the dissociation of PtS2 into PtS and S in the gas phase was studied in B2GP-PLYP-D3(BJ)//ωB97X-D3(BJ) (remark: not checked against measurements), where its energy required to break the bond at T = 0 K equals 3.29 eV.
Within HSE06 on r²SCAN+rVV10 geometries, monoclinic (P21/c) HfO2 with Zr on 50% of the cation sites, with the dopants filling adjacent cation planes in turn, normal to the polar phase's c axis (stress-free, Hf16Zr16O64 cell) (remark: not checked against measurements) is found to have a HOMO offset relative to the polar orthorhombic Pca2_1 phase, with levels aligned at the anions of 0.02 eV and a CBO with respect to the polar Pca21 phase, aligned at the anions of -0.23 eV.
Within TASK, LuRu (Pm-3m) (remark: not checked against measurements) is found to have an A_FS (sum of spin-up and spin-down) of 43.5 Å⁻², a mean Fermi velocity v_F of 8.32 ×10⁵ m/s and a Fermi-level DOS per atom of 0.707 states/(eV atom).
the electron-induced fragmentation of a free GaCl2(NSi2H6) molecule into GaCl2 + NSi2H6⁺ + 2e⁻ with the ion in a rearranged structure was studied in ωB97M-V//ωB97X-D3(BJ) (remark: not checked against measurements), where its 0 K thermochemical limit for the reaction equals 9.63 eV.
The reaction Si-O + H2O → Si-OH + H-O of one molecule with one Si-O bond in non-crystalline ZrSiO4 (at one 1.64 Å bond picked for a low transition state, with the attacked Si bonded to 4 O, and the leaving O to 1 Si and 2 Zr at angles of 100° and 137° to the bond, before the molecule comes) was studied in r²SCAN+rVV10 (remark: a learned potential made the glass), where its net atomic charge on the attacked Si (Bader) equals 3.23 e and its atoms-in-molecules (AIM) net charge of the leaving oxygen equals -1.49 e.
Si(CH3)2(CHCH2)(ads) → Si(CH3)2(ads) + CH2CH(ads) on Cu(111) was studied in rev-vdW-DF2 (remark: not checked against measurements), where its reaction energy relative to isolated adsorbed species, without coadsorbate interactions equals 0.92 eV.
the gas-phase dissociative ionization e⁻ + AsMe2(iPr) → AsMe2 + iPr⁺ + 2 e⁻ was studied in PBE0-D3(BJ)//ωB97X-D3(BJ) (remark: not checked against measurements), where its 0 K thermochemical limit for the reaction equals 9.80 eV.
Within rev-vdW-DF2//r²SCAN+rVV10, the reaction Ru(chd)(CO)3 → C9H7O3Ru* + H* (by C-H scission; Ru(chd)(CO)3 = tricarbonyl(1,3-cyclohexadiene)ruthenium) at a full inhibitor layer of bis(dimethylamino)dimethylsilane (bound by SiMe2(NMe2)2 → SiC6H17N2* + ½ H2; 1.9 per nm²) on pristine Ru(0001) (1.57 nm² supercell) (remark: not checked against measurements; an unconfirmed saddle; the inhibitors move aside, over an unknown barrier) is found to have a saddle-point energy relative to the isolated reactants of 0.65 eV, a barrier height measured from the adsorbed state of 1.13 eV and a transition-state energy difference between the inhibited and uninhibited surfaces (inhibited − uninhibited, each at its best site) of 3.05 eV.
Within DD-PBE0 on HSE06 geometries, an O–O defect pair (O(i)–O(i)) in 4H-carborundum (4H polytype, charge -1, spin 1/2, about C1 symmetry, nucleus: Si with 1 O at 1.81 Å and 4 C at 1.90 to 2.00 Å, 2.0 Å from the atom with the most spin) (remark: this charge is never the stable one; the isotropic part lacks core polarization) is found to have a ²⁹Si isotropic hyperfine coupling constant of 8.77 MHz and an axial spin-dipolar term b of the ²⁹Si A-tensor (A∥ = a_iso + 2b) of -2.68 MHz.
Within DFT (r2SCAN), GaN:Gd (8.33 cat%), layered hexagonal structure with the layers fixed flat (Ga44Gd4N48 SQS supercell, one configuration, coherent with wurtzite (0001) at 0% biaxial strain) (remark: the same calculation in HSE06 missed its lab check; 4f levels left out) is found to have a calculated energy gap (counting any defect levels) of 2.18 eV.
P42/nmc tetragonal ZrO2 containing 18.8% germanium on the metal sites (stress-free, Zr26Ge6O64 SQS supercell, one configuration) was studied in r²SCAN+rVV10 (remark: not checked against measurements), where its smallest pseudocubic lattice constant equals 5.022 Å, its pseudocubic lattice parameter b_pc, with a_pc ≤ b_pc ≤ c_pc equals 5.023 Å and its largest of the three pseudocubic cell lengths equals 5.237 Å.
Within r²SCAN with semicore states, an O atom (bonded to 1 In, 2 Ga and 1 Zn at 1.90 to 2.27 Å) in a-InGaZnO4 cooled at a rate of 270 × 10¹² K/s (pristine, quenched model 7) (remark: such values missed their lab check; a learned potential made the glass; the sign means little, as η is near 1) is found to have an oxygen-17 quadrupolar coupling C_Q of -2.14 MHz.
An O atom (neighbours In at 2.06 Å (which has 5 O), In at 2.10 Å (5 O), In at 2.13 Å (5 O); 2.61 Å from the defect) at an O vacancy (charge 0; the missing O was bonded to 2 In and 2 Ga; nearest metals Ga at 1.5 Å, Ga at 1.7 Å, In at 2.3 Å, In at 2.4 Å and Ga at 3.4 Å) in amorphous InGaZnO_x (In/Ga/Zn molar ratio 4/1/1) was studied in LAK ΔSCF on r²SCAN geometries (remark: not checked against measurements; a learned potential made the glass; the structure isn't a minimum in HSE06), where its ΔBE(O 1s) relative to the O mean in the defect-free film equals -0.13 eV.
Within HISS, a-Al2O3/a-InGaZnO4 interface with a nearby oxygen vacancy (3.2 Å from interface 1 in a-Al2O3, coordinated by 4 Al, E_F at the a-InGaZnO4 VBM, chemical potential referenced to O2 molecules) (remark: one site in one model; not checked against measurements) is found to have a ΔE_f, charge state +1 of 3.06 eV and a ΔE_f, charge state 0 of 7.17 eV.
the gas-phase reaction B(NCO)3 → B(NCO)2 + NCO was studied in PBE0-D3(BJ) (remark: not checked against measurements), where its bond strength as the dissociation enthalpy at T = 298 K equals 538.5 kJ mol⁻¹ and its entropy of reaction at 298 K and 1 bar equals 175 J/(mol K).
the gas-phase dissociative ionization e⁻ + ZnH(SiMe3) → ZnH⁺ + SiMe3 + 2 e⁻ was studied in CCSD(T)//ωB97X-D3(BJ) (remark: not checked against measurements), where its 0 K thermochemical limit for the reaction equals 10.82 eV.
A C atom (in C13H17Hf; bonded to H, 2 C and Hf; one of 8 alike) of the adsorbed product of the step O-H* + Hf(MeCp)2Me(OMe) → O-Hf(MeCp)2Me* + MeOH on hydroxylated m-HfO2(-111) with terminal and bridging OH coverages of 2.3 and 2.3 nm⁻² (coverage 0.76 × 10¹⁴ cm⁻²) was studied in r²SCAN on r²SCAN+rVV10 geometries (remark: the product may have lower forms), where its Bader atomic charge q(C) in the electronic ground state equals -0.23 e, its Bader atomic charge q(C) in the core-hole final state, hole charge counted equals -1.29 e, its Bader electron gain ΔN of the adsorbate in response to core ionization (overestimates the transferred charge) equals 0.15 and its initial-state C 1s CLS range over like atoms (max − min) equals 0.38 eV.
Within r²SCAN+rVV10, wurtzite GaN co-doped with Zn (33.3% of cation sites) and Nb (16.7% of cation sites) (stress-free, Ga24Zn16Nb8N48 SQS supercell, one configuration) is found to have a ρ of 5.978 g cm⁻³, an ω_eff,⊥ of the polar phonons (⊥ c) of 502 cm^-1 and an effective frequency of polar phonons polarized along c of 440 cm^-1.
(Sc, Sb) co-doped TiO2 in the α-PbO2 structure (2 Sc and 2 Sb on Ti sites per 8 f.u.) (most stable configuration found, fully relaxed cell) was studied in HSE06 on r²SCAN+rVV10 geometries (remark: the same calculation in r2SCAN+rVV10 missed its lab check; the α-PbO2-type cell is partly reconstructed; these methods wrongly put other TiO2 phases below rutile; the α-PbO2-type cell's phonons weren't tested), where its energy with the rutile phase taken as zero equals -30.3 meV per formula unit.
Diffusion of N-site F via N vacancies in titanium(III) nitride (TiN) (path: the lowest for long-range travel) was studied in DFT (r2SCAN) (remark: a rival form or path lies close; not checked against measurements), where its lowest principal component of the activation elastic dipole tensor, transition state minus the orientation average of the ground state (positive if the crystal expands) equals 3.0 eV, its second-largest eigenvalue of the migration dipole tensor P_sad − ⟨P_gs⟩, ground state averaged over its orientations, positive sign for dilation equals 8.4 eV and its largest principal value of the saddle-point elastic dipole tensor relative to the orientationally averaged ground-state dipole tensor (positive for lattice expansion) equals 17.7 eV.
Within r²SCAN on r²SCAN+rVV10 geometries, a surface O atom (bonded to H and 2 Zn; 0.2 Å above the adsorbate-free surface's top heavy atom) beside the adsorbed product of the step O-GaEt2* + H2O → O-GaEt(OH)* + C2H6 (earlier: GaEt3 binds at O-H and loses Et as C2H6) on (0001)-oriented wurtzite-phase ZnO, surface-hydroxylated to 5.6 bridging OH groups/nm² (coverage 0.92 × 10¹⁴ cm⁻²) (remark: the slab has an unscreened polarization field; the product may have lower forms) is found to have a Bader atomic charge q(O) in the electronic ground state of -1.27 e and a Bader atomic charge q(O) in the core-hole final state, hole charge counted of -0.81 e.
the gas-phase dissociative ionization e⁻ + NMe2Pr → CH3NCH2CH2CH3⁺ (rearranged) + CH3 + 2 e⁻ (parent molecule: N,N-dimethylpropylamine) was studied in PBE0-D3(BJ)//ωB97X-D3(BJ), where its 0 K thermochemical limit for the reaction equals 8.28 eV.
a superlattice built from repeated rutile TiO2/HfO2 (101) bilayers (stacking: 2/1 cation planes, applied stress: none, space group: P21/c, reference axes: ideal rutile cell) was studied in DFT (LDA) (remark: not checked against measurements; the rutile cell can't hold a distortion that may lower it), where its a equals 4.620 Å, its b equals 4.643 Å, its unit cell parameter c equals 3.015 Å, its formula-unit volume equals 32.34 Å3 and its max(abs(α − 90°), abs(β − 90°), abs(γ − 90°)) equals 0.2 degrees.
C2H4(ads) → CH2CH(ads) + H(ads) on Si-terminated tetragonal MoSi2(112) was studied in rev-vdW-DF2 (remark: not checked against measurements), where its reaction energy relative to isolated adsorbed species, without coadsorbate interactions equals 0.19 eV.